Calculated properties

Bi2Se2Te, sheet
functional: PBE+D3(BJ)
electron affinity (EA): 4.71 eV

ZrSSe, sheet, two layers, turned 180°, S over S
functional: DFT (LDA)
electron affinity (EA): 5.48 eV

BiSbSe3, sheet, bilayer, parallel stacking, Se above subsurface Se
functional: MS2
remark: doubtful
electron affinity (EA): 4.96 eV

WS2, sheet, two layers, turned 180°, S over S
functional: PBE+D3(BJ)
electron affinity (EA): 3.85 eV

MoSSe, sheet, two layers, parallel, Se over S
functional: DFT-PBE
remark: doubtful
electron affinity (EA): 5.02 eV

PtSSe, sheet, bilayer, 0° twist, Se atop Pt
functional: DFT-PBE
remark: doubtful
electron affinity (EA): 5.34 eV

In2S3, sheet, 2L, parallel orientation, S eclipsing S
functional: PBE+D3(BJ)
electron affinity (EA): 5.79 eV

InGaS2, sheet, 180°-twisted bilayer, S-on-Ga stacking
functional: r2SCAN+D4
remark: doubtful
electron affinity (EA): 4.08 eV

Bi2SeTe2, sheet
functional: DFT-r2SCAN
electron affinity (EA): 4.38 eV

GaSe, sheet, bilayer, 180° twist, Se above a hollow site
functional: revPBE+D3(BJ)
electron affinity (EA): 3.87 eV

WSe2, sheet, 180°-twisted bilayer, Se-on-W stacking
functional: DFT-HSE06
electron affinity (EA): 3.51 eV

ScSbSeTe2, sheet
functional: PBE+D3(BJ)
remark: doubtful
electron affinity (EA): 4.60 eV

CdI2, sheet, 2L, θ = 180°, I aligned over a deeper I atom
functional: PBE+D3(BJ)
electron affinity (EA): 3.94 eV

MoSe2, sheet, two layers, turned 180°, Se over a hollow
functional: PBE+D3(BJ)
electron affinity (EA): 3.89 eV

InGaSeTe, sheet, bilayer, 0° twist, Se atop Te
functional: PBE+D4
remark: doubtful
electron affinity (EA): 3.71 eV

MoTe2, sheet
functional: DFT (LDA)
electron affinity (EA): 3.94 eV

WTe2, sheet, bilayer, 180° twist, Te above a hollow site
functional: DFT (LDA)
electron affinity (EA): 3.19 eV

MoS2, sheet, two layers, turned 180°, S over S
functional: rev-vdW-DF2
electron affinity (EA): 4.37 eV

BiSbTe3, sheet, two layers, parallel, Te over Sb
functional: PBEsol+D3(BJ)
remark: doubtful
electron affinity (EA): 4.34 eV

Bi2S3, sheet, 2L, parallel orientation, S eclipsing S
functional: HSE06@PBE
electron affinity (EA): 5.08 eV

InGaSSe, sheet, 180°-twisted bilayer, S-on-Se stacking
functional: HSE06@PBE
remark: doubtful
electron affinity (EA): 3.71 eV

BiSbSeTe2, sheet, two layers, parallel, Te over Se
functional: r2SCAN+rVV10
remark: doubtful
electron affinity (EA): 4.37 eV

Sb2SeTe2, sheet, bilayer, 0° twist, Te atop Sb
functional: DFT (LDA)
remark: doubtful
electron affinity (EA): 4.95 eV

MoSeTe, sheet, bilayer, 180° twist, Te above a hollow site
functional: DFT-HSE06
remark: doubtful
electron affinity (EA): 4.69 eV